When Rh5NbSc2B2 in P4/mbm is calculated with r2SCAN, the mean interband ε″ (800–2500 nm) is 27. We ran r2SCAN+rVV10 on Ba3Ge2Sb2 in Immm and found that its mean interband ε″ (800–2500 nm) is 15. When Ir6Ru2V in C2/m is calculated with r2SCAN, the mean interband ε″ (800–2500 nm) is 95. We ran r2SCAN on Ti2ZrMgN in P4/mmm and found that its mean interband ε″ (800–2500 nm) is 28. We ran r2SCAN on EuCrO4 in I41/amd and found that its mean interband ε″ (800–2500 nm) is 3.9. When Cu6BaAs2 in P4/mmm is calculated with r2SCAN, the mean interband ε″ (800–2500 nm) is 16. When Ni3Sc5 in P63/mcm is calculated with r2SCAN, the mean interband ε″ (800–2500 nm) is 46. We ran r2SCAN on Zn3Rh4Nb2 in C2/m and found that its mean interband ε″ (800–2500 nm) is 35. We ran r2SCAN+rVV10 on Ag2Ba5N2 in C2/m and found that its mean interband ε″ (800–2500 nm) is 13. We ran r2SCAN on Sc3AsSe2 in Immm and found that its mean interband ε″ (800–2500 nm) is 6.2. We ran r2SCAN on RuNb2B2 in Immm and found that its mean interband ε″ (800–2500 nm) is 47. We ran r2SCAN+rVV10 on Bi2Au2Ba3 in C2/m and found that its mean interband ε″ (800–2500 nm) is 9.7. We ran r2SCAN on In4Pd2Y3 in P-6 and found that its mean interband ε″ (800–2500 nm) is 28. When Zr2Rh2In in P4/mbm is calculated with r2SCAN, the mean interband ε″ (800–2500 nm) is 46. We ran r2SCAN on Mn3Ta2Ti in P4/mmm and found that its mean interband ε″ (800–2500 nm) is 18. When Ni2CoSc3 in P4/mmm is calculated with r2SCAN, the mean interband ε″ (800–2500 nm) is 16. When In4IrMg in I4/mcm is calculated with r2SCAN, the mean interband ε″ (800–2500 nm) is 36. We ran r2SCAN+rVV10 on PtPdBaSb2 in I4/mmm and found that its mean interband ε″ (800–2500 nm) is 21. When RuScY2 in Imm2 is calculated with r2SCAN, the mean interband ε″ (800–2500 nm) is 31. When PtNi2Ti in Cmcm is calculated with r2SCAN, the mean interband ε″ (800–2500 nm) is 42. When SnPt6Nb in P4/mmm is calculated with r2SCAN, the mean interband ε″ (800–2500 nm) is 34. When La4As2PS in P2/m is calculated with r2SCAN+rVV10, the mean interband ε″ (800–2500 nm) is 0.55. When Zr3Ag2 in I4/mmm is calculated with r2SCAN, the mean interband ε″ (800–2500 nm) is 34. We ran r2SCAN on RhTiSi2 in Pnma and found that its mean interband ε″ (800–2500 nm) is 22.